Formula; Symmetry; Case; Theory; Remark; Result
corundum (Al2O3); -; Hg at the Al position, total magnetic moment 1 μB for q = +2 and 2 μB for q = +1; DFT (r2SCAN); "one charge would lose its carrier to a band; such values missed their lab check"; "accepting-mode phonon energy ħΩ for charge state +2, along the +2/+1 configuration coordinate 35 meV; lattice relaxation energy in charge state +1, starting from the relaxed structure of charge state +2 0.81 eV; Huang–Rhys factor S for relaxation in charge state +1 from the geometry of charge state +2 14; accepting-mode phonon energy ħΩ for charge state +1, along the +2/+1 configuration coordinate 41 meV; emission FWHM at 0 K for electron capture in charge state +2 0.60 eV"
amorphous In-Ga oxide (In:Ga = 3:1); -; O atom (bonded to 3 In and 1 Ga at 2.05 to 2.16 Å), defect-free, quenched sample 6; DFT (r2SCAN); "such values missed their lab check; a learned potential made the glass"; "¹⁷O NMR quadrupolar coupling parameter C_Q -1.80 MHz; EFG asymmetry parameter η 0.52"
CH4/Mo3Si(110) (Si termination, CH3 precoverage 7.4 nm⁻²); -; slab cell with a surface area of 1.35 nm²; r2SCAN+rVV10//rev-vdW-DF2; "the same calculation in rev-vdW-DF2 missed its lab check on clean surfaces; the layer has a lower arrangement that the search missed"; "Ead (negative = bound) -0.13 eV; ΔΔE_ads vs. clean surface (positive = weaker binding) 0.04 eV"
SnSSe (S-Sn-Se upward) on ZrSe2, AbC AcB stacked heterobilayer; -; registry given bottom first, anions in caps, strained to a shared lattice constant a; rev-vdW-DF2; "not checked against measurements; rough, as the gap is nearly or fully closed"; "Ev vs. top-surface vacuum level -5.428 eV; E_CBM w.r.t. the vacuum above the top surface -5.342 eV"
single Co adatom at a type-A step edge (square microfacet) of Au(111); -; -; DFT (PBEsol); the same calculation in r2SCAN+rVV10 missed its lab check on metal adatoms; Ead at the lower side of the step edge (isolated-atom reference, negative = stable) -4.185 eV
hexagonal La2O3; P-3m1; N on O's site next to Si on La's site, charge 0, on the O site with 4 La at 2.37 to 2.45 Å, atom: Si with 3 O at 1.68 to 1.71 Å, 1 N at 1.71 Å and 1 La at 3.19 Å, part of the defect; r2SCAN ΔSCF; "such values missed their lab check; the frozen core may make Si's shifts 10 to 20% too large"; "Si 2p core-level shift with respect to Si_La in the +1 charge state -0.75 eV; initial-state term of ΔEB(Si 2p) (reference: Si on the La site, defect charge +1) -0.48 eV; final-state contribution to the Si 2p core-level shift relative to Si on the La site in charge state +1 -0.27 eV"
3C polytype of SiC (F-43m) with selenium substituting for 3.12% of the carbon at a dopant density of 1.5×10²¹ cm⁻³; -; non-SOC calculation, ordered array of neutral impurities, host at its undoped r2SCAN lattice constants; DFT (r2SCAN); the same calculation in HSE06 missed its lab check; "computed Δ(EC − EV) of the pristine host with the same density n of jellium-compensated electrons -0.027 eV; electron effective mass from the plasma frequency (undoped host in jellium, same n) 0.411 m0; intraband plasma frequency of the pure host at equal electron doping with a homogeneous neutralizing background 3.18 eV"
Zn2SnO4 (P4122) doped to 1.5×10²¹ cm⁻³ with Ti on the Zn sublattice (6.25% of sites); -; neutral dopant in a periodic supercell, site coordinated by 6 O, undoped r2SCAN lattice parameters, site symmetry 2, without SOC; TASK on r2SCAN geometries; not checked against measurements; computed host bandgap before doping 2.892 eV
MoO2Br2* → MoO2Br* + Br* on Mo(321) precovered with 7.2 CH3/nm²; -; slab cell with a surface area of 1.11 nm²; RPBE//rev-vdW-DF2; "the layer rearranges into a higher form than its reference, and a lower one may exist; the search may have missed a lower arrangement of the layer; the clean surface's value is doubtful; further bonds break past the saddle"; ΔΔE_TS (covered − clean, each vs. gas phase) 4.16 eV
InGaZnO4; P2/m, monoclinic; W–Zn complex (W_In–Zn_Ga), Ga and Zn ordered in rows, charge 0, spin 1, on the In site with 6 O at a mean 2.19 Å, about Cs symmetry, nucleus: W with 6 O at 2.02 to 2.14 Å, part of the defect and with the most spin; DD-PBE0 on HSE06 geometries; "transition-metal guests' couplings missed their lab check; sensitive to the k-mesh; much of the isotropic part may be the PAW potential's error; the PAW potential made test molecules' isotropic parts too large; rough, as it's sensitive to the k-mesh; the orbital term is left out, and may be large; the isotropic part lacks core polarization"; tungsten-183 isotropic HFCC -119 MHz
As-for-Ga substitution near the interface of Al2O3 with As-terminated GaAs(001); -; d = 5.2 Å from interface 2 into GaAs, bottom As-terminated (001) face of GaAs facing Al2O3, 4-fold As coordination; hybrid DFT (HSE06); "one site in one model; shallow levels aren't counted"; "stable defect charge at EF − EV = 0, with EV that of GaAs 2 e; charge state with the lowest formation energy for EF at the CBM of GaAs 0.00 e"
bare bixbyite Sc2O3(111); -; top Sc atom (originally bonded to 5 O) carrying 3 OCH3 (the surface has 3 H on its O atoms), 1.67 nm² cell; r2SCAN+rVV10; -; "Bader charge of the Sc atom 2.08 e; summed ligand Bader charge -2.29 e; outward shift of the Sc atom -0.07 Å; minimum Sc-surface bond length 1.94 Å; number of bonds still linking the Sc atom to the surface 2"